| formula | space group | functional | enthalpy of formation [eV/atom] |
|---|---|---|---|
| orthorhombic HfSnTe4 | Pmn2_1 | r²SCAN+rVV10 | -0.55 |